PBEsol gives HfMn₂P₂ (I4/mmm, tetragonal) an atomic volume of 12.7 Å³/atom. PBEsol predicts that CaBeZn2S4 (I-42m) has an E_form of -1.11 eV per atom. r2SCAN gives CuIrCoSn (F4̄3m, cubic) a D(E) averaged from about 0.2 eV below to about 0.2 eV above E_F of 0.485 states/eV per atom and a mean Fermi speed of 4.523 10⁵ m/s. PBEsol+D3 predicts that BaSi₇P₁₀ (P1, triclinic) has a hole effective mass (harmonic mean over directions) of 1.141 m_e. TASK predicts that LuTiNO2 (Imma) has a 50th-percentile optical transition energy of 5.652 eV. PBEsol gives MgCu2SiS4 (Pmn21) (-1% biaxial strain in the (001) plane) a hole effective mass (harmonic mean over directions) of 0.742 m_e, an E(ε) − E(0) of 1.761 meV per atom and an avg. in-plane stress (+ = tension) of -1.451 GPa. PBEsol predicts that Co₃Cu₅ (P4/mmm, tetragonal) has an atomic volume of 11.0 Å³/atom. PBEsol+DMFT gives L10 FePt (P4/mmm) (at 4 GPa) a max. long-lived d moment (PM state) of 2.476 Bohr magnetons and a largest instantaneous d-shell magnetic moment of 2.748 Bohr magnetons. MACE-MPA-0 (machine-learned potential) gives CdMnGe (P4/nmm, tetragonal) a polycrystalline shear modulus in the Voigt-Reuss-Hill approximation of 19.06 GPa, an aggregate Young's modulus Y (VRH) of 51.76 GPa, a C11 of 93.69 GPa, a C12 of 42.45 GPa, a C13 of 41.46 GPa and a C33 of 109.9 GPa. r2SCAN predicts that In₂Ga₅P₅Sb₂ (R3m, rhombohedral) (at a pressure of 1 GPa) has an a-axis length of 4.066 angstrom, a lattice parameter c of 69.88 angstrom, a volumetric mass density of 4.863 g/cm^3, an average nearest-neighbor distance ⟨d_NN⟩ of 2.425 angstrom, a min. In–1NN distance of 2.515 angstrom and a longest In–X distance (X = first-shell neighbor) of 2.806 angstrom. PBEsol gives MoFe7 (P-6m2) an atomic volume of 10.6 Å³/atom. HSE06 predicts that La₈Y₂Sb₂SeS₃ (C2/m, monoclinic) has an atomic volume of 30.4 Å³/atom. HSE06 predicts that Ta₂Ru₇Co (P3m1, trigonal) (remark: doubtful) has an atomic volume of 14.1 Å³/atom. rVV10 gives C₃Cl₃N₃ (C2/c, monoclinic) (remark: doubtful) a hole effective mass (harmonic mean over directions) of 1.619 m_e. mBEEF gives Cs₂Al₂Se₃S (Pm, monoclinic) an optical absorption threshold at 10 per micron of 4.585 eV, a 589 nm reflectivity of 10.66 %, an index of refraction n for 589 nm light of 1.970, an extinction coefficient at 589 nm of 0.000, an index of refraction n for 193 nm light of 2.425 and an extinction coefficient at 193 nm of 1.216. HSE06+D3(BJ) predicts that Ti2Pt3S3Se7 (P3m1) (+5.4% shear strain between [11-20] and [1-100]) has a D(E) averaged from about 0.4 eV below to about 0.4 eV above E_F of 0.108 states/eV per atom. HSE06 predicts that Mn₂CrTe₆ (C2/m, monoclinic) has a max. atomic spin moment m_s of 3.948 Bohr magnetons. PBEsol gives Co₂Pt₄AuCu (P4mm, tetragonal) (remark: without LO-TO splitting) a highest phonon wavenumber at q = 0 (without LO–TO splitting) of 264 cm^-1. PBEsol predicts that W₃Co₂Al₃ (P6̄2m, hexagonal) has a D(E) averaged from about 0.2 eV below to about 0.2 eV above E_F of 0.644 states/eV per atom, a polycrystalline shear modulus in the Voigt-Reuss-Hill approximation of 68.54 GPa, an aggregate Young's modulus Y (VRH) of 185.4 GPa, a C11 of 257.1 GPa, a C12 of 179.8 GPa and a C13 of 156.8 GPa. PBEsol gives La₄Al₃InO₁₂ (P1̄, triclinic) (remark: doubtful) an electron effective mass m* of 2.09 m_e. r2SCAN gives PtPd₃P (C2/m, monoclinic) (-1% equibiaxial strain in (001)) a longest Pt–X distance (X = first-shell neighbor) of 2.384 angstrom and a lattice strain perpendicular to the (001) planes of 0.861 %. r2SCAN+SOC gives Hf₄C₂GeZn (P6̄m2, hexagonal) an E_form of -0.78 eV per atom. PBEsol+DMFT predicts that Ti₂Co₄AlCu (P4/mmm, tetragonal) (at a pressure of 10 GPa) has a max. long-lived d moment (PM state) of 0.090 Bohr magnetons, a largest instantaneous d-shell magnetic moment of 1.610 Bohr magnetons and a ratio of the quasiparticle effective mass to the band mass of 1.266. PET-OMat-S (machine-learned potential) predicts that ScZr₄TiPb₄ (P4/m, tetragonal) (remark: without LO-TO splitting) has a highest phonon wavenumber at q = 0 (without LO–TO splitting) of 229 cm^-1. optB88-vdW+U gives NdOI (P4/nmm, tetragonal) a max. atomic spin moment m_s of 2.927 Bohr magnetons. r2SCAN+D3(BJ) predicts that GeAsSe (Pnna, orthorhombic) (under uniaxial strain of +1.5% in the [100] direction) has a longest Se–X distance (X = first-shell neighbor) of 2.381 angstrom and a strain averaged over the two transverse directions of -0.636 %. PBEsol predicts that SrPdCuZn (R3m) has a C13 of 23.44 GPa, a C33 of 82.44 GPa, a C44 of 15.05 GPa, a polycrystalline Poisson's ratio ν (Hill average) of 0.304, a longitudinal acoustic velocity (polycrystalline average) of 3.778 km/s and a polycrystalline transverse sound velocity of 2.006 km/s. PBEsol predicts that Sc₃Cu₂Hg (P4/mmm, tetragonal) has a C33 of 134.9 GPa, a C44 of 58.60 GPa, a polycrystalline Poisson's ratio ν (Hill average) of 0.302, a longitudinal acoustic velocity (polycrystalline average) of 4.621 km/s, a polycrystalline transverse sound velocity of 2.459 km/s and a Debye temperature from elastic constants of 312.5 K. HISS gives FeCo₃Ni (Pmm2, orthorhombic) (remark: not the ground state) a D(E) averaged from about 0.4 eV below to about 0.4 eV above E_F of 0.287 states/eV per atom, a spin polarization around the Fermi energy of 1.01 % and a max. atomic spin moment m_s of 3.227 Bohr magnetons. r2SCAN gives GeSiO4 (I41md) an a-axis length of 6.081 angstrom, a lattice parameter c of 5.544 angstrom, a volumetric mass density of 5.336 g/cm^3, an average nearest-neighbor distance ⟨d_NN⟩ of 1.783 angstrom, a min. Si–1NN distance of 1.760 angstrom and a longest Si–X distance (X = first-shell neighbor) of 1.857 angstrom. r2SCAN gives Hf₃NbO₈ (P4̄m2, tetragonal) (-1.5% equibiaxial strain in (001)) (remark: doubtful: the average over energy may be far from the value at the Fermi level itself, and can even change the other way) a D(E) averaged from about 0.4 eV below to about 0.4 eV above E_F of 0.306 states/eV per atom. PET-OMat-S+D3(BJ) (machine-learned potential) predicts that Be₂Hg₆S₅Se₃ (P3m1, trigonal) (remark: without LO-TO splitting) has a highest phonon wavenumber at q = 0 (without LO–TO splitting) of 625 cm^-1.